DFT results

- Ac2IrHg (space group R-3m): r²SCAN states at Fermi level with spin-orbit coupling 0.88 per eV per atom
- Y4PtSn8 (space group Pmm2): r²SCAN states at Fermi level with spin-orbit coupling 0.35 per eV per atom
- Hf5CuSn3 (space group P63/mcm): r²SCAN states at Fermi level with spin-orbit coupling 0.76 per eV per atom
- Tb5Ir4Ge10 (space group P4/mbm): r²SCAN states at Fermi level with spin-orbit coupling 0.36 per eV per atom
- rhombohedral Au<sub>2</sub>SnBi (space group R3m): r2SCAN+rVV10 states at Fermi level with spin-orbit coupling 0.44 per eV per atom
- triclinic AgTi<sub>2</sub>Te<sub>4</sub> (space group P-1): r2SCAN+rVV10 states at Fermi level with spin-orbit coupling 0.20 per eV per atom
- VIr2Pt (space group P4/mmm): r²SCAN states at Fermi level with spin-orbit coupling 0.69 per eV per atom, cohesive energy with spin-orbit coupling 6.12 eV/atom
- tetragonal Y<sub>2</sub>Rh<sub>5</sub>Ga<sub>2</sub>Sb (space group P4/mbm): r²SCAN states at Fermi level with spin-orbit coupling 0.28 per eV per atom
- VNi4Ir (space group C2/m): r²SCAN states at Fermi level with spin-orbit coupling 0.98 per eV per atom, cohesive energy with spin-orbit coupling 5.05 eV/atom
- monoclinic Ag<sub>4</sub>Te<sub>2</sub>S (space group C2/m): r²SCAN states at Fermi level with spin-orbit coupling 0.16 per eV per atom
- cubic Yb<sub>3</sub>GaC (space group Pm-3m): r²SCAN states at Fermi level with spin-orbit coupling 3.07 per eV per atom
- rhombohedral ordered Mg<sub>0.5</sub>Zn<sub>0.5</sub>Au<sub>2</sub>Al (space group R-3m): r²SCAN states at Fermi level with spin-orbit coupling 0.24 per eV per atom
- orthorhombic ordered W<sub>0.5</sub>Mo<sub>0.5</sub>Ni<sub>3</sub> (space group Pmm2): r²SCAN states at Fermi level with spin-orbit coupling 0.68 per eV per atom
- orthorhombic CaMg<sub>2</sub>PtAl<sub>3</sub>Ge<sub>2</sub> (space group Amm2): r²SCAN states at Fermi level with spin-orbit coupling 0.25 per eV per atom
- monoclinic KCe<sub>2</sub>Te<sub>4</sub>Se<sub>2</sub> (space group C2/m): r2SCAN+rVV10 states at Fermi level with spin-orbit coupling 0.93 per eV per atom
- monoclinic Pd<sub>3</sub>PtBi<sub>4</sub> (space group Cm): r²SCAN states at Fermi level with spin-orbit coupling 0.47 per eV per atom
- PrIr2Ge2 (space group P4/nmm): r²SCAN states at Fermi level with spin-orbit coupling 0.50 per eV per atom
- orthorhombic Ca<sub>6</sub>Ag<sub>5</sub>Bi (space group Immm): r²SCAN states at Fermi level with spin-orbit coupling 0.48 per eV per atom
- LaRhIrGa2 (space group I-4m2): r²SCAN states at Fermi level with spin-orbit coupling 0.41 per eV per atom
- orthorhombic Tb<sub>6</sub>Ni<sub>2</sub>Sn (space group Immm): r²SCAN states at Fermi level with spin-orbit coupling 0.85 per eV per atom
- tetragonal Y<sub>2</sub>CoPt<sub>3</sub>Al<sub>4</sub> (space group P-4m2): r²SCAN states at Fermi level with spin-orbit coupling 0.56 per eV per atom, cohesive energy with spin-orbit coupling 5.28 eV/atom
- orthorhombic Pt<sub>2</sub>Cu (space group Pnma): r²SCAN states at Fermi level with spin-orbit coupling 0.82 per eV per atom, cohesive energy with spin-orbit coupling 4.85 eV/atom
- tetragonal TiPd<sub>2</sub>Bi (space group P4/mmm): r²SCAN states at Fermi level with spin-orbit coupling 0.54 per eV per atom
- orthorhombic Sn<sub>3</sub>SeS<sub>3</sub> (space group Cmcm): r2SCAN+rVV10 states at Fermi level with spin-orbit coupling 0.38 per eV per atom